Simulation summary

compound; space group; system; functional; result
Sn₄Cu; Ccce; -; DFT-PBEsol; average DOS within approximately ±0.4 eV of the Fermi level 0.431 states/eV per atom
spinel zinc gallium oxide; -; neutral gallium vacancy (V_Ga), calculated in a cell of 28 atoms; HSEsol; "calculated largest eigenvalue gap in the neighborhood of the Fermi level 2.216 eV; calculated E_LUMO − E_HOMO 0.000 eV; total spin moment per cell 3 μ_B; largest local magnetic moment (spin contribution) 0.433 μ_B"